Computed values

rev-vdW-DF2 gives NaSb2NbO6 [P4mm] (at 1 GPa) an electron effective mass of 0.55 electron masses.

r²SCAN predicts that ordered Ge0.1Si0.9 [R3m] (remark: doubtful: the k-points may have missed a band edge, or a crossing of bands) has an electron effective mass of 0.27 electron masses.

PBE+D3(BJ) gives CdSnO3 [Pnma] an electron effective mass of 0.16 electron masses.

PBEsol gives tungsten trioxide [Pm-3m] (-3% axial strain in the [001] direction) (remark: doubtful) an electron effective mass of 0.23 electron masses. In the lab, unstrained WO3 (P21/c) shows an electron mass of 0.9 m_e (298 K, approximate value).

LDA gives CaTiO2Cl2 [Pmm2] (remark: doubtful) an electron effective mass of 1.01 electron masses.

r²SCAN predicts that K2TaNbO6 [P4mm] (remark: doubtful) has an electron effective mass of 0.44 electron masses.

PBEsol predicts that Ba2SrTi3O9 [P-3m1] has an electron effective mass of 0.56 electron masses.

GLLB-SC gives PbZnSSe [R3m] an electron effective mass of 0.50 electron masses.

PBE predicts that BaPbZr2O6 [P4/mmm] (remark: doubtful) has an electron effective mass of 0.83 electron masses.

GLLB-SC predicts that ZrGeSi2O8 [P3] has an electron effective mass of 0.80 electron masses.

WC predicts that YInAlN3 [P3m1] ((0001) plane strained biaxially by -3%, remaining dimensions unchanged) has an electron effective mass of 0.43 electron masses.

WC predicts that alpha-rhombohedral boron (shear strain of +1.2% between the [1-100] and [0001] directions) (remark: doubtful) has an electron effective mass of 0.73 electron masses. Experimentally, unstrained B (β-rhombohedral, R-3m) has an electron mass of 4.5 m_e.